DFT results

PBEsol+DMFT predicts that a (110)-oriented tetragonal CrAu8 surface [I4/mmm, no. 139] (12.2 Å film) has a maximum PM-phase persistent d-shell moment of 4.489 μB and a largest instantaneous d-shell magnetic moment of 4.549 μB.
AM05 predicts that trigonal BaPb2S3 [P-3m1, no. 164] has a theoretical largest energy gap near the Fermi level of 1.242 eV and a theoretical HOMO-LUMO energy gap ΔEHL of 1.242 eV.
r²SCAN predicts that substitutional Ni on the Ru site in pyrite-type RuO2 (1 in 16) has a lattice parameter a of 4.827 Å, a mean distance between the dopant and its 6 nearest neighbours of 1.990 Å and a relative change in volume per atom of -0.677 %.
HSE06 predicts that a neutral vacant Ni site in tetragonal PdNiZn5 [P4/mmm, no. 123] (28-atom cell, from the pure elements) (remark: doubtful: it includes the strain energy of another functional's geometry) has a formation enthalpy of 0.70 eV.
GGA-PBEsol predicts that monoclinic TiMo2CrN4 [Cm, no. 8] has a D(E) averaged from about 0.4 eV below to about 0.4 eV above EF of 0.498 states/eV per atom and a maximum local spin moment of 1.216 μB.
r2SCAN+D3(BJ) gives substitutional In on the Sn site in trigonal Ba3HfSn2O9 [P-3m1, no. 164] (1 in 6) a maximum local spin moment of 0.065 μB.
r²SCAN gives Ta5W6Mo [Immm] a lattice parameter a of 4.551 Å, a b-axis lattice constant of 6.428 Å and a unit cell dimension c of 13.62 Å.
PBEsol+DMFT gives a neutral vacant Fe site (next to 4 Co and 4 Fe) in tetragonal Fe3Co2 [I4/mmm, no. 139] (25-atom cell) a maximum PM-phase persistent d-shell moment of 2.416 μB and a largest instantaneous d-shell magnetic moment of 2.680 μB.
rVV10 predicts that an isolated sheet of monoclinic InGeS3 [C2/m, no. 12] (2 layers) has an electron affinity χ of 5.25 eV.
MACE-MPA-0 (machine-learned potential) predicts that HfTi3Ni4Si4 [P-43m] has an average volume per atom of 14.8 A^3/atom.
GGA-PBEsol gives a (100)-oriented tetragonal MgNb2Ir2 surface [P4/mbm, no. 127] (7.6 Å film) a work function Φ of 4.24 eV.
r²SCAN predicts that Mg substituting for Ag in RbAgHgSe2 [C2/m] (1 in 6) has a lattice parameter a of 13.85 Å, a b-axis lattice constant of 4.499 Å, a unit cell dimension c of 10.07 Å, a mean distance between the dopant and its 6 nearest neighbours of 2.886 Å and a relative change in volume per atom of 0.747 %.
HSE06 gives a neutral vacant O site (next to 3 Pt) in a sheet of MnPt3O8 (36-atom cell) (remark: not the ground state) an IP of 8.35 eV.
GGA-PBEsol predicts that Au substituting for Sn in rutile SnO2 [P42/mnm] (1 in 8) (remark: doubtful) has a total magnetic moment per cell of 0.469 μB and a maximum local spin moment of 0.185 μB.
HSEsol+SOC predicts that cubic PtBiS [P213, no. 198] has a theoretical bandgap of 0.00 eV.
PET-OMat-S+D3(BJ) (machine-learned potential) gives a neutral vacant As site (site 1 of 2) in rhombohedral B5P2As2Sb [R3m, no. 160] (30-atom cell, from the pure elements) a formation enthalpy of 5.82 eV.